Simulation summary

Task: estimate the Boltzmann equation in the hybrid HSE06 result for SrV$_4$O$_9$ (P4/n, tetragonal) (temperature: 600).
Answer: HSE06 mean relative line width of the phonon modes at 600 K from the Peierls-Boltzmann equation 3.16 % and HSE06 BTE fraction of phonon thermal conductivity arising from intermode tunneling at 600 K 16.73 %